{"formula": "NaCl-type GaTe", "case": "N_Te center, 1 in 16", "xc": "DFT-HSE06", "density of states within about 0.4 eV of the Fermi energy [states/eV per atom]": 0.331}